Calculated properties

Crystal	Symmetry	Case	Theory	Remark	Result
antipolar Pbca HfO2 (100) slab in vacuum (6 cation layers)	-	planes indexed using lattice constants 10.0, 5.2, 5.0 Å, after adsorption of 2 NH3 on each face of the 26 Å² cell	r2SCAN+rVV10	not checked against measurements; the bare film is only metastable; sensitive to the arrangement of H	IP − IP_bare (each from the bulk valence band edge and averaged over both faces) -3.35 eV
thermal ALD of ZrSi2 on Si-terminated ZrSi2(021) (axes c < a < b) from ZrCpCl3, then Si2H6	-	doses: 10 Pa for 2 s then 100 Pa for 10 s, with 5 s purges	a mean-field microkinetic model on RPBE//rev-vdW-DF2 (worse than guessing on published processes)	this model missed its lab check; the model has no sink for the precursor's carbon, so any that stays limits growth; no growth of ZrSi2; that may be false, as this functional puts deposition too far uphill	net Si deposition per ALD cycle at 100 °C 0.00 atoms/nm²; net Zr deposition per ALD cycle at 100 °C 0.00 atoms/nm²; net Si deposition per ALD cycle at 200 °C 0.00 atoms/nm²; net Zr deposition per ALD cycle at 200 °C 0.00 atoms/nm²; net Si deposition per ALD cycle at 300 °C 0.00 atoms/nm²; net Zr deposition per ALD cycle at 300 °C 0.00 atoms/nm²
H-saturated Si(100)-2×1 (two H per dimer, one on each Si)	-	band of the antisymmetric N-C stretch of CH3 bonded to N (mixed with the rock of CH3 bonded to N; one mode per cell) at the reacting site after the step Si-H* + Mo(NtBu)2(NMe2)2 → Si-Mo(NtBu)2(NMe2)* + HNMe2, lateral cell size 1.2 nm²	GGA-PBEsol	the product may have lower forms	avg. bond length (stretching bonds) 1.450 Å
HCHO(ads) → CH2(ads) + O(ads) on Ru(0001) at a C2H5 precoverage of 5.9 nm⁻²	-	simulation cell of 1.02 nm² in the surface plane	harmonic transition-state theory on optB88-vdW//rev-vdW-DF2	the same calculation in rev-vdW-DF2 missed its lab check on clean surfaces' barriers	log10 of the forward rate coefficient in s⁻¹ at 200 °C 4.4; log10 of the forward rate coefficient in s⁻¹ at 300 °C 6.0; log10 of the forward rate coefficient in s⁻¹ at 400 °C 7.1
hydroxyl-terminated α-Al2O3(0001) at a bridging OH coverage of 15.3 nm⁻²	-	C atom (in a molecule with no bond to the surface; bonded to 3 H and N; one of 10 alike) of intact adsorbed Ta(NMe2)5, adsorption density 0.73 nm⁻²	PBEsol ΔSCF on r2SCAN+rVV10 geometries	its lab check passed, but had no case like this	C 1s BE (vs. E_vac of the adsorbate-free surface, one-point calibration to experiment) 289.81 eV
monoclinic zirconia	No. 14	Al(Zr)–H(i), charge +1, spin 1/2, about C1 symmetry, nucleus: O with 4 Zr at 2.15 to 2.33 Å, 2.54 Å from the atom with the most spin	HSE	a lower, rearranged state exists	smallest-magnitude principal value of the ¹⁷O hyperfine tensor -1.62 MHz; intermediate-magnitude principal value of the ¹⁷O hyperfine tensor -1.66 MHz; ¹⁷O HFC principal value A_ii (greatest in magnitude) -14.0 MHz; core-polarization contribution to the ¹⁷O isotropic hyperfine coupling constant 3.14 MHz
third transition state in the aqueous cleavage of the Si-Si bond of Si(OH)3-SiF3 (a cluster model of silicon) by HF	-	3 further explicit waters, etchant at 1 mol/L, associative path; at this point: H transfer	B3LYP-D4/C-PCM	-	silicon–silicon separation along the bond to the leaving group 4.280 Å; modulus of the imaginary frequency ω_i 848 cm⁻¹
GaAs (gallium arsenide)	No. 216	As-site P in the core of the 30° As-core Shockley partial, Burgers vector 1/6⟨112⟩, line along ⟨110⟩, glide plane (111), core structure: glide set, with its core atoms paired along the line, one defect per 16.0 Å of line	r²SCAN	-	nearest-neighbour distance of P in the bulk, charge state 0 2.39 Å; Löwdin atomic charge on P in the bulk (q = 0) -0.07 e; relaxation volume in the bulk, charge state 0 -5.4 Å^3
wet chemical oxidation of the Si-Si bond of Si(SiH3)(OH)2-SiH3 (Si cluster model) with aqueous H2O2	-	4 extra explicit H2O, [etchant] = 1 M, multistep oxidation pathway	B3LYP-D4/C-PCM	this method missed its lab check	free energy rise between the two structures that determine the ωB97M-V barrier (25 °C) 81.0 kJ mol⁻¹
β-gallium oxide	No. 12	Be(Ga)–Ge(Ga), charge 0, on the Ga site with 4 O at 1.84 to 1.87 Å, atom: O with 1 Be at 1.73 Å, 1 Ge at 1.76 Å and 1 Ga at 2.00 Å, 1.7 Å from the defect	r²SCAN	-	ground-state q_Bader(O) -1.36 e; defect-induced change in the Bader charge on oxygen -0.06 e
β-phase Si3N4 (0001) surface with areal densities of 6.0 NH2/nm² and 6.0 NH/nm²	-	gain peak (mostly the symmetric N-H stretch of hydrogen-bonded NH2 bonded to Ru and Si) in the infrared difference spectrum (after less before, reacting groups only, field normal to the surface, 20 cm-1 line width) of the step Ru(dmbd)(CO)3 → Ru(dmbd)(CO)2* + CO (dmbd = 2,3-dimethylbutadiene), lateral cell size 1.5 nm²	r2SCAN+rVV10	such values missed their lab check in r2SCAN+rVV10; the product may have lower forms	harmonic frequency 3373 cm⁻¹
the product complex of the gas-phase protolysis RuH(O)F3 + H2 → RuH2(O)F2 + HF	-	singlet	ωB97X-D3(BJ)	-	Hirshfeld charge of the first reactant fragment -0.17 e
gaseous MgHEt	-	name: ethylhydridomagnesium	binary-encounter-Bethe (BEB) theory on Hartree-Fock orbitals with an ωB97M-V threshold	this method missed its lab check	maximum total electron-impact ionization cross section 9.55 Å²
an extra N atom in amorphous Ru80P20	-	in one cell, at the highest saddle of the easiest endless path, with nearby atoms Ru 1.92, Ru 1.92, Ru 1.99, Ru 2.31, Ru 2.45 Å away, without zero-point energy	PBEsol on rescaled r2SCAN geometries	not checked against measurements; for H in metallic glasses such barriers are mostly above the measured ones; a learned potential made the glass	permeation activation energy (per atom, referenced to gas-phase N2) 1.34 eV; activation energy for diffusion Q_d 1.01 eV
the gas-phase ligand exchange InCl3 + Al(N(CH3)2)3 → In(N(CH3)2)Cl2 + Al(N(CH3)2)2Cl	-	-	ωB97X-D3(BJ)	-	R_In–Cl (reacting bond in reactant 1) 2.28 Å; Mayer bond order of the reacting In-Cl bond in the first reactant 1.06; Hirshfeld charge q_In in reactant 1 0.67 e; length of the reacting Al–N bond in the second reactant 1.78 Å; Mayer bond order (MBO) of the reactive Al–N bond in the second reactant 1.11; Hirshfeld charge on Al in the second reactant 0.58 e
the reaction SiH4* → SiH3* + H* on Ni-terminated δ-Ni2Si(100) (axes b < a < c) precovered with 2.9 PF3 per nm²	-	1.05 nm² cell	r2SCAN+rVV10//rev-vdW-DF2	the same calculation in rev-vdW-DF2 missed its lab check on clean surfaces' barriers	barrier height from the adsorbed reactant to the transition state 0.01 eV; transition-state energy referenced to the vapor-phase reactant -1.93 eV; E_TS(covered) − E_TS(clean), both relative to the gas phase -0.07 eV
adsorbate-free Mo(110)	-	band of the in-plane vibration of H bonded to three Mo (mixed with the up-and-down vibration of H bonded to three Mo; the 2nd highest in wavenumber of 3 such; one mode per cell) at the reacting site before the step SiH2* → SiH* + H* (earlier: SiH4 dissociates at its bond to H, then the fragment gives H to the face), lateral cell size 1.1 nm²	rev-vdW-DF2	such values missed their lab check in r2SCAN+rVV10	harmonic frequency 816 cm⁻¹
In atom occupying an Ni site in amorphous Ni60Nb40	-	avg. over sites	r²SCAN	not checked against measurements; a learned potential made the glass; only 1 site gave a value; sites were chosen for an easy hop of the host's atom	defect-pair binding energy with a neighbouring V_Ni (positive: attractive, negative: repulsive) 0.20 eV; migration barrier into a neighboring Ni vacancy 0.11 eV
amorphous In-Ga mixed oxide with a molar In-to-Ga ratio of 3:1	-	O atom (bonded to 3 In; 3.04 Å from the defect) at an O vacancy (charge 0; the missing O was bonded to 3 In; nearest metals In at 1.6 Å, In at 2.2 Å, In at 2.6 Å, In at 2.8 Å and Ga at 3.0 Å)	r²SCAN	not checked against measurements; a learned potential made the glass; with the core hole its sign may differ	ΔE_B(O 1s, initial state) with respect to the pristine-film O average 0.16 eV; initial-state O 1s core-level shift (CLS) from the same atom's binding energy in the pristine structure 0.04 eV
TiSi2O6 glass	-	one HCl molecule, at one cell's bottleneck, in a ring of 1 Ti, 7 Si and 8 O atoms, centred 1.76 Å from the nearest atom of the undisturbed glass, closest contact H to O 1.69 Å	r2SCAN on r2SCAN+rVV10 geometries	not checked against measurements; a learned potential made the glass; bonds of the glass change; for the intact gas, which may also react with the glass; counted from a lower form of the glass	permeation energy barrier ΔE_perm (top of the easiest pathway through the glass, with the free gas as zero) 2.58 eV; diffusion activation energy E_D (maximum along the most favourable pathway through the glass, measured from the most stable site) 2.56 eV
second intermediate species formed as HF splits the silicon–germanium bond of Si(OH)3-Ge(GeH3)3 (a cluster mimicking SiGe) in aqueous solution	-	3 further explicit waters, etchant at 1 mol/L, associative path; at this point: with the bond broken and a new group on the center	ωB97M-V/SMD//B3LYP-D4	-	q_IAO(central Si) 2.00 e; IAO charge q(Ge) of the leaving atom -0.46 e; Wiberg bond order (WBO) of the new silicon–fluorine bond 0.62
(111)-oriented germanium in which every top surface atom carries one H atom	-	etch step (*Ge)GeH2Cl + HCl(g) → *GeH + GeH2Cl2(g) (HCl breaking the last Ge-Ge back bond), periodic slab with a lateral area of 1.25 nm²	r2SCAN+rVV10	-	final-state length of the newly formed Ge–H bond 1.54 Å
interstitial-type O defect near the boundary of non-crystalline ZrO2 on non-crystalline Al2O3	-	5.5 Å from interface 1 on the a-Al2O3 side, q = 0: 2 Al + 1 O neighbours, q = -2: 4 Al neighbours, E_F = E_VBM(a-ZrO2), O2 molecule as reference	HISS	one site in one model; includes a wider rearrangement of the stack; not converged with the cell's size; not checked against measurements	defect formation energy in charge state 0 1.33 eV
Sb substituting for one Si atom 4.5 Å below the Si-terminated (10-11) surface of MoSi2 in its hexagonal form	-	-	RPBE on rescaled rev-vdW-DF2 geometries	the same calculation in rev-vdW-DF2 missed its lab check on pure metals	reaction energy of Sb-for-Si substitution by SbH3 gas, with 3/2 H2(g) and solid Si as by-products 1.18 eV